I-covered Ge(100) at 9.4 I atoms/nm², starting from the clean p(2×2) buckled-dimer surface, 1.28 nm^2 surface supercell / r2SCAN+rVV10 (remark: a rebuilt layer, which a real surface needn't reach) / mean Bader charge of added I bonded to 1 Ge: -0.31 e / mean bonded I-Ge interatomic distance, added I attached to 1 Ge: 2.564 Å
O-adsorbed Rh(111) (θ = 12.1 O/nm², initially adsorbate-free surface), 0.75 nm^2 surface supercell / r2SCAN+rVV10 (remark: a rebuilt layer, which a real surface needn't reach; r2SCAN+rVV10's magnetism here may be an artefact) / mean Bader charge of added O bonded to 3 Rh: -0.73 e / mean bonded O-Rh interatomic distance, added O attached to 3 Rh: 1.969 Å
AlN(0001), with OH on three in four of the top Al atoms and H2O on the rest, after adsorbing 6.0 HF per nm², 1.00 nm² cell / r2SCAN+rVV10 (remark: a rebuilt layer, which a real surface needn't reach; the polar slab has an unscreened field; the starting surface has a lower form) / mean Bader charge of added H bonded to 1 N: 0.39 e / mean bonded H-N interatomic distance, added H attached to 1 N: 1.021 Å
pristine hexagonal-phase La$_2$O$_3$(0001) slab after HBr adsorption at 7.5 per nm², 1.20 nm^2 surface supercell / r2SCAN+rVV10 (remark: a rebuilt layer, which a real surface needn't reach) / mean Bader charge of added H bonded to 1 O: 0.57 e / mean bonded H-O interatomic distance, added H attached to 1 O: 0.973 Å
initially clean SrO-terminated tetragonal SrTiO$_3$(001) slab with 5.0 HF per square nanometre adsorbed, 1.21 nm^2 surface supercell / r2SCAN+rVV10 (remark: a rebuilt layer, which a real surface needn't reach) / mean Bader charge of added F bonded to 2 Sr: -0.84 e / mean bonded F-Sr interatomic distance, added F attached to 2 Sr: 2.400 Å
hydroxylated α-Al2O3(1-102), with 4.1 terminal OH and 4.1 bridging OH per nm², after adsorbing 6.6 HF per nm², 1.22 nm^2 surface supercell / r2SCAN+rVV10 (remark: a rebuilt layer, which a real surface needn't reach; the starting surface has a lower form) / mean Bader charge of added H bonded to 1 O: 0.62 e / mean bonded H-O interatomic distance, added H attached to 1 O: 0.974 Å
restructured amorphous Si$_3$N$_4$ surface with F and NH, at a HF coverage of 3.4 nm⁻², 1.16 nm^2 surface supercell / r2SCAN+rVV10 (remark: a rebuilt layer, which a real surface needn't reach; one patch of a glass that a learned potential made) / mean Bader charge of added H bonded to 1 N: 0.43 e / mean bonded H-N interatomic distance, added H attached to 1 N: 1.016 Å
4H-SiC(000$\bar{1}$) slab whose top C atoms each carry one H, after adsorbing 2.0 H per nm², 0.98 nm^2 surface supercell / r2SCAN+rVV10 (remark: a rebuilt layer, which a real surface needn't reach; on the hexagonally stacked one of this polytype's two terraces) / mean Bader charge of added H bonded to 1 Si: -0.72 e / mean bonded H-Si interatomic distance, added H attached to 1 Si: 1.498 Å
a rearranged form of bare monoclinic ZrO2(001), after replacing 5.6 O per nm² by 2 Cl each, 1.07 nm² cell / r2SCAN+rVV10 (remark: a rebuilt layer, which a real surface needn't reach) / mean Bader charge of added Cl bonded to 2 Zr: -0.65 e / mean bonded Cl-Zr interatomic distance, added Cl attached to 2 Zr: 2.594 Å
initially bare Co(0001), after adsorbing 9.5 H per nm², 0.63 nm² cell / r2SCAN+rVV10 / average Bader charge of added H at an fcc hollow site, bonded to 3 Co: -0.34 e / mean length of the bonds from added H in a face-centred cubic (fcc) hollow to its 3 Co neighbours: 1.734 Å
Cl-adsorbed Ir(100) (θ = 0.9 Cl/nm², initially adsorbate-free surface), 1.18 nm^2 surface supercell / r2SCAN+rVV10 / mean Bader charge of added Cl bonded to 2 Ir: -0.37 e / mean bonded Cl-Ir interatomic distance, added Cl attached to 2 Ir: 2.375 Å
initially pristine α-MoO$_3$(010) after substitution of 2 Cl for each of 1.5 O atoms per nm², 1.29 nm^2 surface supercell / r2SCAN+rVV10 (remark: a rebuilt layer, which a real surface needn't reach; the slab may be too thin) / mean Bader charge of added Cl bonded to 1 Mo: -0.45 e / mean bonded Cl-Mo interatomic distance, added Cl attached to 1 Mo: 2.295 Å
α-quartz SiO2(10-10) with 7.6 vicinal silanols per nm², after adsorbing 4.6 HF per nm², 1.31 nm² cell / r2SCAN+rVV10 / mean Bader charge of added F bonded to 1 Si: -0.87 e / mean bonded F-Si interatomic distance, added F attached to 1 Si: 1.581 Å
restructured C54 TiSi$_2$(001) with 3.8 F nm⁻² adsorbed on the initially bare surface, 1.57 nm^2 surface supercell / r2SCAN+rVV10 (remark: a rebuilt layer, which a real surface needn't reach) / mean Bader charge of added F bonded to 1 Ti: -0.66 e / mean bonded F-Ti interatomic distance, added F attached to 1 Ti: 1.784 Å
Br-adsorbed W(110) (θ = 4.7 Br/nm², initially adsorbate-free surface), 0.85 nm^2 surface supercell / r2SCAN+rVV10 / mean Bader charge of added Br bonded to 3 W: -0.54 e / mean bonded Br-W interatomic distance, added Br attached to 3 W: 2.706 Å